Calculated properties

Calculations on the removal of one surface atom as Cu(g) on initially bare Cu(100), after adsorbing 15.8 N per nm² (1.01 nm² cell) with rev-vdW-DF2//r2SCAN+rVV10 (remark: not checked against measurements; a rebuilt layer, which a real surface needn't reach; an upper bound) yield a removal energy (at the easiest site found, with any ligands taken from the surface) of 4.13 eV. Calculations on the removal of one surface atom as SiCl(g) on Si(110), with one H on each top Si atom, after replacing 0.8 H per nm² by Cl (1.25 nm² cell) with HSE06//r2SCAN+rVV10 (remark: not checked against measurements; an upper bound) yield a removal energy (at the easiest site found, with any ligands taken from the surface) of 5.48 eV.